Calculations on Ca3Au2Sn [P4/mmm] with r2SCAN meta-GGA yield a σ$_{abs}$/V for a small spherical nanoparticle in water at λ = 400–700 nm of 34 μm²/μm³ and a σ$_{abs}$/V for a small spherical nanoparticle in water at λ = 700–1350 nm of 3.8 μm²/μm³. With r2SCAN meta-GGA, we obtain for Ca$_{3}$CuAu$_{6}$Ge$_{4}$ [Imm2] a σ$_{abs}$/V for a small spherical nanoparticle in water at λ = 400–700 nm of 16 μm²/μm³ and a σ$_{abs}$/V for a small spherical nanoparticle in water at λ = 700–1350 nm of 5.3 μm²/μm³. With r2SCAN meta-GGA, we obtain for BaMgAgAs2 [I-4m2] a σ$_{abs}$/V for a small spherical nanoparticle in water at λ = 400–700 nm of 11 μm²/μm³ and a σ$_{abs}$/V for a small spherical nanoparticle in water at λ = 700–1350 nm of 10 μm²/μm³. Calculations on Ta$_{2}$V$_{3}$P$_{2}$ [C2/m] with r2SCAN meta-GGA yield a σ$_{abs}$/V for a small spherical nanoparticle in water at λ = 400–700 nm of 12 μm²/μm³ and a σ$_{abs}$/V for a small spherical nanoparticle in water at λ = 700–1350 nm of 4.2 μm²/μm³. Calculations on WMo4 [C2/m] with r2SCAN meta-GGA yield a σ$_{abs}$/V for a small spherical nanoparticle in water at λ = 400–700 nm of 9.0 μm²/μm³ and a σ$_{abs}$/V for a small spherical nanoparticle in water at λ = 700–1350 nm of 4.8 μm²/μm³. With r2SCAN meta-GGA, we obtain for Ag$_{6}$Ga$_{8}$Sn [R-3] a σ$_{abs}$/V for a small spherical nanoparticle in water at λ = 400–700 nm of 8.3 μm²/μm³ and a σ$_{abs}$/V for a small spherical nanoparticle in water at λ = 700–1350 nm of 1.7 μm²/μm³. With r2SCAN meta-GGA, we obtain for TiPt$_{6}$Zn$_{5}$ [C2/m] a σ$_{abs}$/V for a small spherical nanoparticle in water at λ = 400–700 nm of 13 μm²/μm³ and a σ$_{abs}$/V for a small spherical nanoparticle in water at λ = 700–1350 nm of 4.7 μm²/μm³. Calculations on Pd$_{4}$Cu$_{3}$Au$_{2}$ [C2/m] with r2SCAN meta-GGA yield a σ$_{abs}$/V for a small spherical nanoparticle in water at λ = 400–700 nm of 20 μm²/μm³ and a σ$_{abs}$/V for a small spherical nanoparticle in water at λ = 700–1350 nm of 4.4 μm²/μm³.